PBE0-D3(BJ)//ωB97X-D3(BJ) predicts that the gas-phase dissociative ionization e⁻ + SnCl3(NMe2) → SnCl3 + NMe2⁺ + 2 e⁻ (remark: not checked against measurements; a ground state's spin is unsure; the ion is taken intact, though it has a lower isomer) has a 0 K thermochemical limit for the reaction of 11.01 eV. HSE06 ΔSCF predicts that a Ga atom (bonded to 3 N at 1.87 to 1.89 Å; 2.3 Å from the defect's centre; 1.0 Å into the GaN from the interface at the Ga face (0001) of GaN) at an O vacancy (charge +2; 1.2 Å into the amorphous SiO2 from the interface at the Ga face (0001) of GaN) in a stack of SiO$_2$/GaN structure with polar interfaces (remark: atoms' shifts narrowly missed their lab check; one small model of the interface; atoms move off their sites) has a Ga 2p CLS vs. the mean BE in the defect-free GaN interior of 1.82 eV. r2SCAN-D4//ωB97X-D3(BJ) gives the gas-phase dissociation GaF3(py) → GaF3 + pyridine (py: pyridine) (remark: not checked against measurements) a bond dissociation energy at 0 K of 1.78 eV. r2SCAN+rVV10 predicts that a fully strained (unrelaxed in-plane) epitaxial Al layer on Ir(110) (2 ML) has a work function of 4.43 eV, a shortest distance between the first layer and substrate Ir atoms of 2.58 Å, a first-layer Bader charge per atom of 1.81 e and a magnitude of the topmost atomic layer's Hirshfeld magnetic moment per atom (spin only) of 0.00 μB.